Calculated properties

Zn at the Σ3 (112)[1-10] symmetric tilt grain boundary in fcc Ir, 1.38 solute atoms per nm² by r2SCAN meta-GGA (remark: this method missed its lab check) → lowest segregation energy E_seg,min with respect to the most stable solute site in bulk Ir (negative if bound) -0.16 eV